Computed values

At the SCAN level, Sc2FeCo (P4/mmm) shows a density of states N(E) averaged over approximately EF ± 0.2 eV of 1.010 states/eV per atom, an average Fermi velocity of 3.300 10⁵ m/s, a spin polarization around the Fermi energy of -54.27 % and a largest atomic spin magnetic moment of 2.021 μ_B.